First-principles data

crystal  system  theory  remark  result
polar orthorhombic (Pca21) ZrO₂ with Gd on 6.25% of the cation sites and Nb on 6.25% of the cation sites  fully relaxed, single Zr₂₈Gd₂Nb₂O₆₄ SQS  HSE06  not checked against measurements; 4f levels left out  calculated band gap (counting any defect levels) 4.8 eV
surface obtained by adsorbing 2.5 HBr per nm² on bare a-HfO₂  surface area of 1.20 nm² per cell  r²SCAN+rVV10  a rebuilt layer, which a real surface needn't reach; from a provisional projection; one patch of a glass that a learned potential made  mean Br-Hf ICOHP (added Br bonded to 2 Hf) -2.70 eV; mean Br-Hf bond order ICOBI (added Br bonded to 2 Hf) 0.46
interstitial H at the asymmetric 52.2° grain boundary (3 -4 0)/(2 -11 10) (Σ75) in bcc Mo  site ranked 24 of 210 from the most stable by a learned potential, 0.67 solute atoms per nm²  r2SCAN  -  shortest H-Mo distance 1.91 Å; Bader charge of the H solute -0.52 e; Voronoi volume of the H solute 10.9 Å³
gaseous MgO  name: magnesium monoxide  ωB97M-V//ωB97X-D3(BJ)  spin-contaminated  change in the cation's energy on relaxing from the neutral's geometry -0.03 eV